DFT results

compound  symmetry  system  functional  result
gupeiite (Fe3Si)  -  substitutional Pb impurity at the Fe site (next to 4 Fe and 4 Si), site fraction 1/24  PBEsol  substitution energy 5.10 eV
(010)-oriented CdZnSeTe surface  Cc  film 8.6 angstroms in thickness  HSE06  electron affinity 3.60 eV
Hf6MnP2  P-62m  -  MACE-MPA-0 (machine-learned potential)  shear modulus (Hill average) 38.19 GPa; Young's modulus (Hill average) 105.0 GPa; elastic constant C11 162.8 GPa; elastic constant C12 134.2 GPa; elastic constant C13 113.6 GPa; elastic constant C33 206.8 GPa
HfGeSiN4  Cm  -  rMGGAC  calculated widest gap near the Fermi level 2.772 eV; calculated gap between filled and empty levels 2.772 eV